{"compound": "4H-silicon carbide", "system": "ε_biax = +4.5% in the (0001) plane", "measured": "unstrained SiC (4H, P63mc): band gap 3.27 eV (298 K)", "method": "GW (G₀W₀@PBEsol)", "calculated band gap E_g [eV]": 2.60}
{"compound": "MoWO6", "space_group": "P4mm", "method": "PBE+U", "average volume per atom [Å3/atom]": 14.5}
{"compound": "molybdenum ditelluride", "system": "ultrathin sheet", "method": "DFT-PBEsol", "ionization potential (IP) [eV]": 4.89}
{"compound": "gadolinium chromite", "space_group": "Pnma", "method": "PBE+U", "largest atomic spin magnetic moment [μ_B]": 6.840}
{"compound": "AlB3N4", "space_group": "R3m", "system": "at 4.5 GPa", "method": "PBE+D3(BJ)", "calculated direct band gap [eV]": 4.000}
{"compound": "Zn4Te3O", "space_group": "P-43m", "method": "PBE+D4", "average volume per atom [Å3/atom]": 23.6}
{"compound": "Ga2AsSb", "space_group": "Cm", "method": "PET-OMat-S (machine-learned potential)", "ΔH_f [eV/atom]": 0.02}
{"compound": "Ti3SrBa2O9", "space_group": "Amm2", "system": "-2.25% [100] uniaxial strain, lateral dimensions fixed", "method": "DFT-r2SCAN", "strain energy per atom [meV/atom]": 7.135, "axial stress under uniaxial loading (tensile positive) [GPa]": -7.839}